First-principles data

| Formula | Symmetry | System | measured | Theory | Remark | Result |
|---|---|---|---|---|---|---|
| LiCaAlF6 | P-31c | - | - | r²SCAN | - | mean on-site force constant Φ<sub>ii</sub> of Li 63 N/m; mean on-site force constant Φ<sub>ii</sub> of Ca 146 N/m; mean on-site force constant Φ<sub>ii</sub> of Al 406 N/m; mean on-site force constant Φ<sub>ii</sub> of F 137 N/m |
| SrGa4O7 | Pmn21 | - | - | r²SCAN | - | electronic dielectric constant 3.16; lattice contribution to the permittivity ε<sub>latt</sub> 8.76; refractive index n 1.78; birefringence magnitude 0.008; normal-incidence reflectance below the band gap 0.078; electronic polarisability 16.9 Å³ per formula unit |
| TaMnLaSrO<sub>6</sub> | Pc | - | - | r2SCAN+U and HSE06 | - | ω<sub>LO</sub>,max 759 cm^-1 |
| pentaniobium trisilicide | I4/mcm | - | linear thermal expansion coefficient 7.3 10⁻⁶/K, linear thermal expansion coefficient 4.6 10⁻⁶/K (along c, 293 to 923 K) | r²SCAN | - | axial thermal expansivity (1/a)(da/dT) at 300 K 5.8 ppm/K; thermal expansion coefficient along the b axis at 300 K 5.8 ppm/K; α<sub>c</sub>(300 K) 6.2 ppm/K |
| Cd<sub>3</sub>HgSe<sub>4</sub> | P-43m | - | - | r2SCAN+rVV10 | - | d<sub>NN</sub>(Cd–Se) 2.64 Å; d<sub>NN</sub>(Hg–Se) 2.66 Å |
| Bi<sub>2</sub>ZnBa<sub>2</sub> | Ibam | - | - | r2SCAN with spin–orbit coupling | The undoped crystal's own electrons and holes change the coefficient by 10 μV/K or more up to 10²⁰ per cm³ at 300 K, up to 10²⁰ at 600 K and up to 10²⁰ at 900 K, and the second set's often at heavier doping and lower temperature too. Those values hang on the overlap, and on giving electrons and holes the same relaxation time. r2SCAN can close a real gap. HSE06 gives these bands no gap | σ<sub>c</sub>/τ (undoped, 300 K) 5.9 ×10¹⁸ per Ω m s; σ<sub>c</sub>/τ (undoped, 600 K) 8.9 ×10¹⁸ per Ω m s; σ<sub>c</sub>/τ (undoped, 900 K) 13 ×10¹⁸ per Ω m s |
| AlBiO<sub>3</sub> | Pcca | positive charge carriers (holes) | - | HSE06 with spin–orbit coupling | - | 300 K Seebeck coefficient when doped to 1e+18 carriers per cubic centimeter 596 μV/K; 300 K Seebeck coefficient when doped to 1e+19 carriers per cubic centimeter 399 μV/K; 300 K Seebeck coefficient when doped to 1e+20 carriers per cubic centimeter 214 μV/K; 300 K Seebeck coefficient when doped to 1e+21 carriers per cubic centimeter 78 μV/K |
| AlAuTe<sub>2</sub> | Ibam | - | - | HSE06 | - | electronic dielectric constant 7.98; refractive index n 2.82; birefringence magnitude 0.349; normal-incidence reflectance below the band gap 0.228; electronic polarisability 19.5 Å³ per formula unit |